Calculated properties

At the harmonic transition-state theory on rev-vdW-DF2 level, the CH3C(O)2CHCO* fragmentation step giving CH3C(CH)(O)O* + CO* on an Ir(100) slab (remark: this method missed its lab check on barriers) shows a log10 of the forward rate constant in s⁻¹ at 200 °C of 5.8, a log10 of the forward rate constant in s⁻¹ at 300 °C of 7.3, a log10 of the forward rate constant in s⁻¹ at 400 °C of 8.3 and a log10 of the reverse rate constant in s⁻¹ at 300 °C, per site at unit coverages of 0.8. At the harmonic transition-state theory on rev-vdW-DF2 level, the reaction Si2H6* → 2 SiH3* on Rh(111) precovered with 1.3 hfac per nm² (1.57 nm² cell, hfac: hexafluoroacetylacetonate) (remark: this method missed its lab check on clean surfaces' barriers; it may split as it lands; the path may rise further; only an estimate, as no saddle converged; further bonds break past the saddle) shows a log10 of the forward rate constant in s⁻¹ at 200 °C of 10.0, a log10 of the forward rate constant in s⁻¹ at 300 °C of 10.2 and a log10 of the forward rate constant in s⁻¹ at 400 °C of 10.4. At the harmonic transition-state theory on rev-vdW-DF2 level, the reaction Ru(PhEt)(chd)* + O* → Ru(cyclo[C(CH2CH2)CHCHCHCHCH])(chd)* + OH* on Ru(10-15) (PhEt: ethylbenzene, chd: 1,3-cyclohexadiene) (remark: this method missed its lab check on barriers; a bond is so stretched that an adsorbate may be little more than its pieces; an adsorbate's ring lies on the surface, and has nearly left its metal) shows a log10 of the forward rate constant in site⁻¹ s⁻¹ at 200 °C and unit coverages of -4.6, a log10 of the forward rate constant in site⁻¹ s⁻¹ at 300 °C and unit coverages of -1.8 and a log10 of the forward rate constant in site⁻¹ s⁻¹ at 400 °C and unit coverages of 0.2. At the harmonic transition-state theory on RPBE//rev-vdW-DF2 level, the reaction NH* + O* → OH* + N* on Al-terminated NiAl(100) shows a log10 of the forward rate constant in site⁻¹ s⁻¹ at 200 °C and unit coverages of -0.6, a log10 of the forward rate constant in site⁻¹ s⁻¹ at 300 °C and unit coverages of 1.7, a log10 of the forward rate constant in site⁻¹ s⁻¹ at 400 °C and unit coverages of 3.3 and a log10 of the reverse rate constant in s⁻¹ at 300 °C, per site at unit coverages of 3.7. At the harmonic transition-state theory on optB88-vdW//rev-vdW-DF2 level, the surface reaction CH3N_ads → CH2N_ads + H_ads on RuAl(110), Al/Ru termination (remark: the same calculation in rev-vdW-DF2 missed its lab check on barriers) shows a log10 of the forward rate constant in s⁻¹ at 200 °C of 9.3, a log10 of the forward rate constant in s⁻¹ at 300 °C of 9.8, a log10 of the forward rate constant in s⁻¹ at 400 °C of 10.2 and a log10 of the reverse rate constant in s⁻¹ at 300 °C, per site at unit coverages of 7.9. At the harmonic transition-state theory on optB88-vdW//rev-vdW-DF2 level, SiHCH3* → SiCH3* + H* on the Ni/Si-terminated NiSi(010) surface (lattice parameters b < a < c) (remark: the same calculation in rev-vdW-DF2 missed its lab check on barriers; no saddle was found on the path) shows a log10 of the forward rate constant in s⁻¹ at 200 °C of 11.8, a log10 of the forward rate constant in s⁻¹ at 300 °C of 12.1, a log10 of the forward rate constant in s⁻¹ at 400 °C of 12.4 and a log10 of the reverse rate constant in s⁻¹ at 300 °C, per site at unit coverages of 10.1. At the harmonic transition-state theory on r2SCAN+rVV10//rev-vdW-DF2 level, the reaction cod* → cyclo[CH2CH2CHCHCH2CHCHCH]* + H* on Al/Cu-terminated θ-CuAl2(101) (cod: 1,5-cyclooctadiene) (remark: the same calculation in rev-vdW-DF2 missed its lab check on barriers) shows a log10 of the forward rate constant in s⁻¹ at 200 °C of 5.8, a log10 of the forward rate constant in s⁻¹ at 300 °C of 6.9, a log10 of the forward rate constant in s⁻¹ at 400 °C of 7.8, a log10 of the reverse rate constant in s⁻¹ at 300 °C, per site at unit coverages of 5.0 and a log10 γ at 300 °C, γ = reaction probability per gas-surface collision of -3.7.